Computed values

bare Cu(111) substrate, ordered monolayer of the phosphonic acid C18H39O3P (R-PO(OH)2 → RPO3H* + ½ H2, R = octadecyl), 5.21 molecules per nm², 2 per cell / rev-vdW-DF2 (remark: not checked against measurements) / reaction energy per molecule (from the uncoated surface and the gas, negative if favourable): -2.75 eV / reaction energy per area (from the uncoated surface and the gas, negative if favourable): -14.3 eV/nm² / work function of the uncoated surface: 5.08 eV
bare W(110) substrate, ordered monolayer of the sulfonic acid C10H5F17O3S (R-SO3H → RSO3* + ½ H2, R = 1H,1H,2H,2H-perfluorodecyl), 3.54 molecules per nm², 1 per cell / rev-vdW-DF2 (remark: not checked against measurements) / reaction energy per molecule (from the uncoated surface and the gas, negative if favourable): -3.03 eV / reaction energy per area (from the uncoated surface and the gas, negative if favourable): -10.7 eV/nm² / work function of the uncoated surface: 5.07 eV
bare monoclinic HfO2(-111) substrate, ordered monolayer of the phosphonic acid C2H7O3P (R-PO(OH)2 → RPO3H* + H*, R = ethyl, H* on a surface anion), 2.29 molecules per nm², 1 per cell / BEEF-vdW on rev-vdW-DF2 geometries (remark: not checked against measurements; protons moved, so the layer isn't quite the equation's product) / reaction energy per molecule (from the uncoated surface and the gas, negative if favourable): -3.10 eV
(0001)-oriented α-Al2O3 with a hydroxylated surface (15.3 bridging OH sites/nm²), ordered monolayer of the aminosilane C14H16F17NSi (O-H* + R-SiMe2(NMe2) → O-SiMe2R* + HNMe2, R = 1H,1H,2H,2H-perfluorodecyl), 3.41 molecules per nm², 2 per cell / optB88-vdW on rev-vdW-DF2 geometries (remark: not checked against measurements) / reaction energy per molecule (from the uncoated surface and the gas, negative if favourable): 0.35 eV